{"compound": "(10-10)-oriented AlN surface, otherwise free of adsorbates", "system": "reaction C2H5* + H* → C2H6(g) (recombinative desorption) at two top atoms that face each other across a trough (Al-C2H5 and N-H), 1.23 nm² supercell", "method": "r²SCAN+rVV10", "remark": "the saddle covers only part of the step; charges from the smooth valence density", "transition-state Bader charge of the reacting aluminum atom [e]": 2.39, "transition-state Bader charge of the reacting nitrogen atom [e]": -2.20, "transition-state Bader charge of the reacting hydrogen atom [e]": 0.35, "transition-state Bader charge of the reacting carbon atom [e]": -0.46}